Crystal & Theory & Remark & Energy of substitutional Si above the most favourable Si configuration there [eV] & Excess energy of the Si_Mo–V_Mo defect complex over the most favorable Si state there [eV] \\
\hline
Si diffusion in bulk Mo & DFT-PBEsol & the same calculation in r2SCAN missed its lab check & 0.00 & 2.83 \\